Sc-Ag-Au-Ga compound Sc4AgAu2Ga (space group R-3m, rhombohedral) by DFT-r2SCAN -> mean ε2 over 800–2500 nm (interband only, no Drude term) 12
Rb2Mg3SiAs4 (space group C222) by r2SCAN+rVV10 -> rate of change of the band gap with pressure 22.9 meV/GPa, computed bandgap volume deformation potential α_V -0.61 eV, computed V(∂E_g^dir/∂V) -2.12 eV, B 26.5 GPa